Q: What does r²SCAN on r²SCAN+rVV10 geometries give for a P atom (bonded to 3 Cl, and to Ir of the surface) of intact adsorbed PCl3 on Ir(111) surface with a 1/4 ML (2×2) oxygen overlayer in fcc hollow sites (coverage 0.98 per nm²) (remark: at best metastable, as a reacted form is lower)?
A: The Bader charge of P (ground state) is 1.80 e, the Bader charge of P (with the core hole, counting its charge) is 0.79 e and the adsorbate's gain of Bader electrons with the core hole (which overstates the charge transfer) is 1.01.

Q: What does r2SCAN give for interstitially incorporated O close to where the SiO2 film meets the 4H-SiC(11-20) substrate (1.1 Å into the 4H-SiC from interface 2, bonded to 2 Si at charge 0, bonded to 2 Si at charge -2) (remark: one site in one model; its rebonding leaves an atom further out short of a bond; the defect moves or rebonds away from this site; its depth differs with its charge; the same calculation in HSE06 missed its lab check)?
A: The transition level above valence band of 4H-SiC (0/-1) is 1.06 eV.

Q: What does r²SCAN+rVV10 give for wurtzite AlN with Ti on 2.08% of the cation sites and C on 2.08% of the anion sites (stress-free, one quasi-random Al47TiCN47 cell, uniform polarization reversal through the layered hexagonal structure)?
A: The volume per cation site (at the transition state) is 19.72 Å³, the c/a ratio (at the transition state) is 1.306 and the computed band gap (at the transition state) is 2.55 eV.

Task: estimate the optB88-vdW on rev-vdW-DF2 geometries result for an ordered monolayer of the alkyne C10H18 (C-H* + R-C≡CH → C-CH=CHR*, R = octyl) on H-passivated diamond(111) surface, with every outermost C atom capped by one H (remark: this kind of calculation missed its lab check).
Answer: packing density with the lowest energy per molecule (out of 3.65, 4.56 and 5.21) 4.56 molecules/nm²

Q: What does r²SCAN+rVV10 give for the reaction Y-O-H* + ZnEt2 → Y-O-ZnEt* + C2H6 (next cycle's ligand exchange; following O-H* + YCp3 → O-Y(C5H5)2* + CpH and then O-Y(C5H5)2* + H2O → O-Y(C5H5)(OH)* + CpH and then O-Y(C5H5)(OH)* + H2O → O-Y(OH)2* + CpH; the grafted Y is bonded to three O and one OH of the surface) on α-cristobalite SiO2(101) slab with 4.9 single Si–OH groups per square nanometer of surface (1.63 nm² cell) (remark: a surface group had already gained or lost an atom, unlike in the equation; the reference surface relaxed to a lower form; the starting fragment isn't quite the equation's)?
A: The highest occupied level of the slab (after the step, with any gaseous product gone, relative to vacuum) is -6.41 eV, the lowest unoccupied level of the slab (after the step, with any gaseous product gone, relative to vacuum) is -1.45 eV and the change in the cell's outward dipole (after the step, with any gaseous product gone, from the surface before the step) is -0.20 e Å.

Task: estimate the RPBE on rescaled rev-vdW-DF2 geometries result for subsurface interstitial H under the TiN(100) surface (1.4 H atoms/nm², most stable site up to 2.15 Å deep) (remark: the same calculation in rev-vdW-DF2 missed its lab check on pure metals; reference state: run without spin, though it may be magnetic).
Answer: energy relative to H on the surface 1.61 eV

Q: What does HSE06 give for an H interstitial defect near the HfO2–GaAs(110) interface (1.7 Å into the amorphous HfO2 from interface 2, the lower (110) face of GaAs against HfO2, bonded to 1 O at charge +1, bonded to 1 Ga + 1 Hf at charge -1, Fermi level at the VBM of GaAs, against H2 molecules) (remark: one site in one model; its depth differs with its charge; not checked against measurements)?
A: The formation energy (charge -1) is 1.19 eV.

Q: What does r²SCAN-D4/SMD//B3LYP-D4 give for the aqueous cleavage of the Si-N bond of Si(NHSiH3)3-NH2 (a cluster model of silicon nitride) by H3PO4 with H3O⁺ (3 further explicit waters, etchant at 1 mol/L, its parts already together, associative path) (remark: this method missed its lab check)?
A: The Gibbs energy of the reactant complex relative to the separated reactants (25 °C) is -11.9 kJ/mol, the Gibbs energy of the first transition state relative to the separated reactants (Si-O forms, 25 °C) is -2.5 kJ/mol, the Gibbs energy of the first intermediate relative to the separated reactants (adduct, 25 °C) is -20.1 kJ/mol, the Gibbs energy of the second transition state relative to the separated reactants (H transfer, 25 °C) is -25.3 kJ/mol, the Gibbs energy of the second intermediate relative to the separated reactants (adduct, 25 °C) is -43.2 kJ/mol and the Gibbs energy of the third transition state relative to the separated reactants (Si-N breaks, 25 °C) is -25.9 kJ/mol.

Q: What does r2SCAN give for an ordered alloy with C substituting for 1 of 8 N atoms in AlN (No. 186) (wurtzite structure, neutral Al8N7C cell of symmetry Cm, in tension along [0001], other stresses relaxed) (remark: the structure may change to another form before the highest stress; the cell distorts with no load, and only one orientation of that was followed)?
A: The transverse strain (perpendicular to the load and to [11-20], at 5.9% tensile strain) is -0.8 %, the transverse strain (perpendicular to the load and to [11-20], at 8.4% tensile strain) is -1.0 %, the transverse strain (perpendicular to the load and to [11-20], at 10.9% tensile strain) is -1.3 %, the transverse strain (perpendicular to the load and to [11-20], at 13.4% tensile strain) is -1.4 % and the transverse strain (perpendicular to the load and to [11-20], at 15.9% tensile strain) is -1.4 %.

Q: What does r²SCAN on HSE06 geometries give for Ge on Zr's site next to Mg on Zr's site in monoclinic ZrO2 (P21/c) (charge -1, spin 1/2, about C1 symmetry, nucleus: Mg with 6 O at 2.07 to 2.32 Å, part of the defect, 2.91 Å from the atom with the most spin) (remark: this charge is never the stable one)?
A: The quadrupole coupling eQVzz/h of ²⁵Mg is 8.15 MHz and the net spin on the atom (in its Voronoi cell) is 0.002 electrons.

Task: estimate the r2SCAN result for Mn diffusion via vacancies in Ni2Al3 (No. 164) (on Al's site, paired with a vacancy of Al) (remark: not checked against measurements; an upper bound; activation energies built on it missed their lab check).
Answer: migration barrier (within the (001) plane) 0.72 eV, upper bound on the migration barrier (in all three dimensions) 1.14 eV and top of the highest hop in which the guest moves (above the lowest guest-vacancy pair) 0.57 eV

Q: What does transition-state theory on RPBE give for a Nb monomer at a close-packed step on Ni(100) (remark: the same calculation in r2SCAN+rVV10 missed its lab check on barriers; the adatom is metastable, as it's lower once it enters or rearranges the surface)?
A: The rate per path of hopping along the step's foot (25 °C) is 80000 s⁻¹, the rate per path of hopping along the step's foot (100 °C) is 2.7e+06 s⁻¹, the rate per path of hopping along the step's foot (250 °C) is 1.5e+08 s⁻¹ and the rate per path of hopping along the step's foot (400 °C) is 1.4e+09 s⁻¹.